{"compound": "Nb2 Ni2 Zn3", "space_group": "No. 12", "method": "r2SCAN meta-GGA", "heat of formation [eV per atom]": -0.2}
{"compound": "Bi1 H1 Rb1 Y1", "space_group": "No. 160", "method": "PET-OMAD-S (machine-learned potential)", "heat of formation [eV per atom]": -0.4}
{"compound": "cesium fluorosilicate (Cs₂SiF₆)", "space_group": "No. 225", "method": "PET-MAD-S 1.6+D3(BJ) (machine-learned potential)", "heat of formation [eV per atom]": -3.5, "measured": "formation enthalpy -2801 kJ/mol, or -3.226 eV/atom (298 K)"}
{"compound": "Al2 Hf1 Mn1 O6", "space_group": "No. 146", "method": "r2SCAN meta-GGA", "remark": "not the ground state", "heat of formation [eV per atom]": -3.1}
{"compound": "CrAu4", "space_group": "I4/m", "method": "r2SCAN meta-GGA", "remark": "doubtful: it includes the strain energy of another functional's geometry", "heat of formation [eV per atom]": 0.0}
{"compound": "N5 Ti4", "space_group": "No. 87", "method": "optB88-vdW", "remark": "doubtful: it includes the strain energy of another functional's geometry", "heat of formation [eV per atom]": -2.0}
{"compound": "Li3 Na1 O4 Pt1", "space_group": "No. 1", "method": "HSE06 hybrid DFT", "remark": "doubtful: it includes the strain energy of another functional's geometry", "heat of formation [eV per atom]": -1.2}
{"compound": "Pt1 Se8 Sn2 Zr1", "space_group": "No. 10", "method": "rev-vdW-DF2", "heat of formation [eV per atom]": -0.6}
{"compound": "hafnium diantimonide (HfSb₂)", "space_group": "No. 62", "method": "DFT-LDA", "remark": "doubtful: it includes the strain energy of another functional's geometry", "heat of formation [eV per atom]": -0.4}
{"compound": "Cu1 Pd3 Pt2", "space_group": "No. 123", "method": "HSE06 hybrid DFT", "remark": "doubtful: it includes the strain energy of another functional's geometry", "heat of formation [eV per atom]": -0.1}
{"compound": "CuTeAsSe", "space_group": "R3m", "method": "RPA@r2SCAN", "heat of formation [eV per atom]": 0.0}
{"compound": "C8 Cr3 Hf2 Ta3", "space_group": "No. 10", "method": "r2SCAN meta-GGA", "remark": "doubtful: it includes the strain energy of another functional's geometry", "heat of formation [eV per atom]": -0.5}
{"compound": "Al2 Fe1 O1 Zr4", "space_group": "No. 164", "method": "DFT (PBEsol)", "heat of formation [eV per atom]": -0.8}
{"compound": "Na1 Nd1 Se2", "space_group": "No. 166", "method": "r2SCAN meta-GGA", "remark": "doubtful: the cells may be in different spin or electronic states, so their differences needn't come from the stated change", "heat of formation [eV per atom]": -2.0}
{"compound": "Ge3 S4 Zn1", "space_group": "No. 166", "method": "DFT-LDA", "remark": "doubtful: it includes the strain energy of another functional's geometry", "heat of formation [eV per atom]": -0.4}
{"compound": "Cd1 Li2 O4 Pb1", "space_group": "No. 74", "system": "Imma-ordered, unlike-pair fraction 62%", "method": "SevenNet-l3i5 (machine-learned potential)", "heat of formation [eV per atom]": -1.2}